Q: What does scalar-relativistic r2SCAN give for an isolated pair of neutral Ca and Ge atoms (lowest electronic state found, spin-unrestricted)?
A: The expectation value of S² (0.5 Å apart) is 6.02, the expectation value of S² (0.6 Å apart) is 6.01, the expectation value of S² (0.7 Å apart) is 6.01, the expectation value of S² (0.8 Å apart) is 6.01, the expectation value of S² (0.9 Å apart) is 2.01 and the expectation value of S² (1 Å apart) is 0.00.